Simulation summary

According to collision-limit rate theory on ωB97M-V//ωB97X-D3(BJ), the gas-phase formation of WH₄(O) and HCl from WH₃(O)Cl and H₂ by protonolysis (remark: this method missed its lab check on rates; no saddle was found, and the real rate may be far lower) has a decadic logarithm of an upper limit on the probability that a collision results in reaction at 100 °C in the high-pressure limit of -24.3, a decadic logarithm of an upper limit on the probability that a collision results in reaction at 200 °C in the high-pressure limit of -19.0, a decadic logarithm of an upper limit on the probability that a collision results in reaction at 300 °C in the high-pressure limit of -15.6 and a decadic logarithm of an upper limit on the probability that a collision results in reaction at 400 °C in the high-pressure limit of -13.2. According to collision-limit rate theory on ωB97M-V//ωB97X-D3(BJ), the gas-phase formation of Ga(OH)₃ and HF from Ga(OH)₂F and H₂O by protonolysis (remark: this method missed its lab check on rates; no saddle was found, and the real rate may be far lower) has a decadic logarithm of an upper limit on the probability that a collision results in reaction at 100 °C in the high-pressure limit of -4.3, a decadic logarithm of an upper limit on the probability that a collision results in reaction at 200 °C in the high-pressure limit of -3.5, a decadic logarithm of an upper limit on the probability that a collision results in reaction at 300 °C in the high-pressure limit of -3.0 and a decadic logarithm of an upper limit on the probability that a collision results in reaction at 400 °C in the high-pressure limit of -2.6. At the collision-limit rate theory on ωB97M-V//ωB97X-D3(BJ) level, the gas-phase ligand exchange Co(tmeda)Cl2 + Al(C2H5)3 → Co(tmeda)(C2H5)Cl + Al(C2H5)2Cl (tmeda: tetramethylethylenediamine) (remark: not checked against measurements; no saddle was found, and the real rate may be far lower; a second search found a slower path, over a saddle) shows a decadic logarithm of an upper limit on the probability that a collision results in reaction at 100 °C in the high-pressure limit of -3.4, a decadic logarithm of an upper limit on the probability that a collision results in reaction at 200 °C in the high-pressure limit of -2.6, a decadic logarithm of an upper limit on the probability that a collision results in reaction at 300 °C in the high-pressure limit of -2.1 and a decadic logarithm of an upper limit on the probability that a collision results in reaction at 400 °C in the high-pressure limit of -1.7. According to collision-limit rate theory on ωB97M-V//ωB97X-D3(BJ), the gas-phase formation of TiH₃Cl and HCl from TiH₂Cl₂ and H₂ by protonolysis (remark: this method missed its lab check on rates; no saddle was found, and the real rate may be far lower) has a decadic logarithm of an upper limit on the probability that a collision results in reaction at 100 °C in the high-pressure limit of -26.1, a decadic logarithm of an upper limit on the probability that a collision results in reaction at 200 °C in the high-pressure limit of -20.5, a decadic logarithm of an upper limit on the probability that a collision results in reaction at 300 °C in the high-pressure limit of -16.9 and a decadic logarithm of an upper limit on the probability that a collision results in reaction at 400 °C in the high-pressure limit of -14.3.